Computed values

[HSE06 + one-dimensional multiphonon theory] α-Al2O3 (space group R-3c), Br on O's site, net spin 1 μB at charge 0 and 0 μB at charge -1 (remark: one charge is never the lowest (negative U); from an extrapolated curve; near or past the s-wave limit, so it only shows fast capture; such values missed their lab check badly, and real capture can be far faster): direct multiphonon capture cross-section at 300 K (electron capture at charge 0) = 1.5e-14 cm², direct multiphonon capture cross-section at 150 K (electron capture at charge 0) = 1.5e-14 cm², direct multiphonon capture cross-section at 450 K (electron capture at charge 0) = 1.8e-14 cm², direct multiphonon capture coefficient at 300 K (electron capture at charge 0) = 2.9e-07 cm³/s, activation energy of the capture cross-section near 300 K (electron capture at charge 0) = 0.01 eV
[HSE06 + one-dimensional multiphonon theory] α-quartz SiO2 (space group P3221), As on O's site, net spin 1 μB at charge 0 and 0 μB at charge -1 (remark: a lower state was found; depends on where the coupling is taken; such values missed their lab check badly, and real capture can be far faster): direct multiphonon capture cross-section at 300 K (electron capture at charge 0) = 5.9e-21 cm², direct multiphonon capture cross-section at 150 K (electron capture at charge 0) = 3e-21 cm², direct multiphonon capture cross-section at 450 K (electron capture at charge 0) = 1.7e-20 cm², direct multiphonon capture coefficient at 300 K (electron capture at charge 0) = 9.9e-14 cm³/s, activation energy of the capture cross-section near 300 K (electron capture at charge 0) = 0.05 eV
[HSE06 + one-dimensional multiphonon theory] monoclinic hafnium(IV) oxide, Bi-on-Hf substitution, net spin 1 μB at charge 0 and 0 μB at charge -1 (remark: one charge is never the lowest (negative U); the host also self-traps holes; other routes probably dominate; such values missed their lab check badly, and real capture can be far faster): direct multiphonon capture cross-section at 300 K (hole capture at charge -1) = 7.3e-20 cm², direct multiphonon capture cross-section at 150 K (hole capture at charge -1) = 6.8e-20 cm², direct multiphonon capture cross-section at 450 K (hole capture at charge -1) = 1.3e-19 cm², direct multiphonon capture coefficient at 300 K (hole capture at charge -1) = 4.8e-13 cm³/s, activation energy of the capture cross-section near 300 K (hole capture at charge -1) = 0.03 eV
[HISS + one-dimensional multiphonon theory with HSE06 coupling] beta-Si3N4 (space group P63/m), Mn on Si's site, net spin 4 μB at charge -1 and 5 μB at charge -2 (remark: from an extrapolated curve; other routes probably dominate; such values missed their lab check badly, and real capture can be far faster): direct multiphonon capture cross-section at 300 K (hole capture at charge -2) = 3e-24 cm²